First-principles data

HSE06 on r2SCAN geometries predicts that an O atom (neighbours Zn at 1.96 Å (which has 4 O), Zn at 2.01 Å (4 O), Zn at 2.09 Å (4 O), In at 2.15 Å (3 O); 3.47 Å from the defect) at an O vacancy holding one H (charge 0; as H on metal; the missing O was bonded to 1 In, 1 Ga and 1 Zn; nearest metals In at 1.8 Å, Zn at 2.0 Å, Ga at 2.3 Å, In at 3.7 Å and Zn at 4.1 Å) in a-InGaZnO₄ at a low density of 4.75 g/cm³ (remark: not checked against measurements; a learned potential made the glass; this form is never the stable one in HSE06) has an isotropic ¹⁷O hyperfine constant a_iso of -92.0 MHz, a principal value of A(¹⁷O) with the smallest magnitude of -74.0 MHz, a principal value of A(¹⁷O) with the second-largest magnitude of -74.0 MHz and a ¹⁷O hyperfine principal value (largest in magnitude) of -127 MHz.